Calculated properties

Sc₄SeS₂ (R3̄m, No. 166) was studied in SevenNet-0 (machine-learned potential), where its ΔEf equals -1.52 eV per atom. Within HSE06+BSE, Sr₄TiGeO₈ (Cmmm, No. 65) (with the lattice vectors of Sr₄SiGeO₈) is found to have a binding energy Eb of the lowest-energy direct exciton of 0.832 eV, a first bright exciton energy EX of 4.027 eV and a real part of the complex refractive index at 589 nm with excitonic effects of 2.127. TiPtSi₂ (Pmmm, No. 47) was studied in PET-OMat-S (machine-learned potential) (remark: doubtful: it relaxed to a cell whose proportions differ from the given one's by over 8%), where its volume equals 14.3 Å^3/atom. Within DFT (r2SCAN), PdIn2Br4Cl2 (I4/mmm) is found to have a ΔEf of -0.71 eV per atom. Within PET-OMat-S (machine-learned potential), La₅BiSe₄ (I4/m, No. 87) is found to have a Voigt–Reuss–Hill shear modulus of 26.44 GPa, a VRH-averaged elastic modulus E of 69.23 GPa, an elastic tensor component C11 of 130.5 GPa, an elastic tensor component C12 of 36.26 GPa, an elastic tensor component C13 of 15.96 GPa and an elastic tensor component C33 of 146.9 GPa. MgHfTiO₅ (Cmc2₁, No. 36) (+0.8% biaxial strain parallel to (001)) was studied in DFT-PBEsol, where its theoretical bandgap equals 3.20 eV. C₁₆H₁₅ (P1̄, No. 2) (at 0.5 GPa) was studied in rVV10 (remark: without LO-TO splitting), where its top zone-centre optical mode equals 3103 1/cm. MoAg2Co (Cmcm) was studied in MACE-MPA-0 (machine-learned potential), where its ΔEf equals 0.51 eV per atom. Ni5Si2 (C2/c) (on the lattice of Pd5Si2) was studied in DFT (r2SCAN), where its electronic DOS in a window of about ±0.4 eV centered on the Fermi energy equals 0.767 states/eV per atom. Within DFT-PBEsol, CaCdPH (P6₃mc, No. 186) (+2% equibiaxial strain in (0001), other strain components zero) is found to have a strain energy of 6.385 meV atom⁻¹ and a ⟨σ∥⟩ (tension positive) of 2.763 GPa. Ru₂RhNi₂Ga₅ (R3̄m, No. 166) (uniaxially strained by +1% along [0001]) was studied in OFR2, where its theoretical bandgap equals 0.00 eV. In3PAs2 (I-4m2) was studied in GFN1-xTB (tight binding), where its incompressibility equals 57 GPa. Within DFT-PBEsol, fcc Cu is found to have an incompressibility of 166 GPa. In the lab, Cu (Fm-3m) shows a bulk modulus of 137 GPa (300 K). B8 AlAs (uniaxially strained by +2% along [0001]) was studied in OFR2, where its theoretical bandgap equals 0.00 eV. Experimentally, unstrained AlAs (zinc blende, F-43m) has a band gap of 2.15 eV (300 K, indirect). PbNi₂Cl₆ (P3̄1m, No. 162) was studied in DFT (r2SCAN), where its ΔEf equals -1.12 eV per atom. CsLaPbF₆ (P31c, No. 159) (P3 configuration, 100% heteroatomic pairs) was studied in DFT (r2SCAN) (remark: doubtful), where its directionally averaged hole effective mass (harmonic mean) equals 7.884 m₀. Within DFT-PBEsol, Sc₆Bi₂SbTe₃ (C2/m, No. 12) (-4.5% equibiaxial strain in (001), other strain components zero) is found to have an electronic DOS in a window of about ±0.4 eV centered on the Fermi energy of 0.480 states/eV per atom, a strain energy of 51.77 meV atom⁻¹ and a ⟨σ∥⟩ (tension positive) of -8.094 GPa. NaAlSiO₄ (I4̄, No. 82) was studied in SevenNet-l3i5 (machine-learned potential), where its lowest Γ-point phonon frequency excluding acoustic modes (imaginary reported as negative) equals 127.4 1/cm. Within hybrid DFT (HSE06), Cs₄HClBr₂ (P2/m, No. 10) is found to have a theoretical direct band gap of 4.446 eV. Within BLYP+D3, Ba2SrSn2O7 (I4/mmm) (at 10 GPa) is found to have a theoretical direct band gap of 3.012 eV. Within DD-r²SCANH, TeBr₃ (Cm, No. 8) is found to have a theoretical bandgap of 3.58 eV. SnCdS2 (P-3m1) (on the lattice of SnHgS2) was studied in WC, where its electronic DOS in a window of about ±0.2 eV centered on the Fermi energy equals 0.197 states/eV per atom and its mean Fermi velocity ⟨vF⟩ equals 4.249 10⁵ m/s. Ac₂HfN₂S₂ (I4/mmm, No. 139) was studied in DFT-PBEsol, where its median optical transition energy E_med equals 5.406 eV. Within mBEEF, W2Co3Cu (R-3m) is found to have a volume of 12.2 Å^3/atom.